amorphous Al2O3 with a surface OH density of 7.2 nm⁻², surface O atom (bonded to H and Al, and to Si of the adsorbate; 0.2 Å below the adsorbate-free surface's top heavy atom) beside intact adsorbed SiF2, coverage 0.90 × 10¹⁴ cm⁻² by HSE06 ΔSCF on r2SCAN+rVV10 geometries (remark: its lab check passed, but had no case like this; one small patch, and a learned potential made the glass; the surface is metastable, as it has a lower form; a bond of the surface opens) => O 1s core-electron binding energy (CEBE) from the adsorbate-free substrate's vacuum level on a scale anchored to one measured line 538.36 eV, O 1s chemical shift referenced to the substrate's own O 1s line 2.37 eV
pristine (001) facet of m-HfO2, surface O atom (bonded to 3 Hf; 2.5 Å below the adsorbate-free surface's top heavy atom) beside reacted H2O (split into OH (on Hf) and H (on O)), coverage 0.95 × 10¹⁴ cm⁻² by PBEsol ΔSCF on r2SCAN+rVV10 geometries (remark: its lab check passed, but had no case like this; the surface is metastable, as it has a lower form; other products may be lower) => O 1s core-electron binding energy (CEBE) from the adsorbate-free substrate's vacuum level on a scale anchored to one measured line 535.87 eV, O 1s chemical shift referenced to the substrate's own O 1s line -0.31 eV
SiO2(101) (α-cristobalite, single SiOH: 4.9 nm⁻²), surface O atom (bonded to H and Si, and to Hf of the adsorbate; donating an H bond to O; level with the adsorbate-free surface's top heavy atom) beside the adsorbed product of the step Hf-O-H* + TiCl4 → Hf-O-TiCl3* + HCl (earlier: HfCl4 binds at O-H and loses Cl as HCl, then H2O replaces the grafted group's Cl with OH, releasing HCl (three times)), coverage 0.61 × 10¹⁴ cm⁻² by HSE06 ΔSCF on r2SCAN+rVV10 geometries (remark: its lab check passed, but had no case like this; the product may have lower forms) => O 1s core-electron binding energy (CEBE) from the adsorbate-free substrate's vacuum level on a scale anchored to one measured line 539.87 eV, O 1s chemical shift referenced to the substrate's own O 1s line 1.92 eV